Computed values

r2SCAN run on Bi at the fcc Cu Σ7(111) twist grain boundary, substituting on the most open Cu site, one solute atom per 1.16 nm² (remark: this method missed its lab check) finished: ΔE_seg (bulk Cu substitutional reference, negative = exothermic segregation) = -0.53 eV